DFT results

Task: estimate the r²SCAN+SOC result for valence-band holes in Pb₂Ti₃O₈ in No. 12.
Answer: Seebeck coefficient at 600 K (doping 1e+18 per cm³) 556 μV/K, Seebeck coefficient at 600 K (doping 1e+19 per cm³) 359 μV/K, Seebeck coefficient at 600 K (doping 1e+20 per cm³) 175 μV/K and Seebeck coefficient at 600 K (doping 1e+21 per cm³) 53 μV/K

Task: estimate the r²SCAN+SOC result for n-type carriers in zinc monoxide in No. 160.
Answer: Seebeck coefficient at 600 K (doping 1e+18 per cm³) -376 μV/K, Seebeck coefficient at 600 K (doping 1e+19 per cm³) -190 μV/K and Seebeck coefficient at 600 K (doping 1e+20 per cm³) -63 μV/K

Task: estimate the HSE06+SOC result for valence-band holes in ReGaSi in No. 129.
Answer: Seebeck coefficient at 600 K (doping 1e+18 per cm³) 500 μV/K, Seebeck coefficient at 600 K (doping 1e+19 per cm³) 329 μV/K, Seebeck coefficient at 600 K (doping 1e+20 per cm³) 151 μV/K and Seebeck coefficient at 600 K (doping 1e+21 per cm³) 39 μV/K

Task: estimate the HSE06+SOC result for valence-band holes in dimagnesium silicate in No. 36.
Answer: Seebeck coefficient at 600 K (doping 1e+18 per cm³) 794 μV/K, Seebeck coefficient at 600 K (doping 1e+19 per cm³) 596 μV/K, Seebeck coefficient at 600 K (doping 1e+20 per cm³) 398 μV/K and Seebeck coefficient at 600 K (doping 1e+21 per cm³) 204 μV/K